Calculated properties

Calculations on AuNbS3 (space group P21/m) with r²SCAN+rVV10 (remark: doubtful: the gap is so narrow that the bands may be crossed or inverted) yield a calculated minimum direct band gap of 0.322 eV.